CaAl2S4 (R-3m, #166) (strained +4.5% in shear between [1-100] and [0001]) was studied in vdW-DF3-opt2, where its energy relative to the unstrained cell equals 2.126 meV/atom and its shear stress equals 0.696 GPa.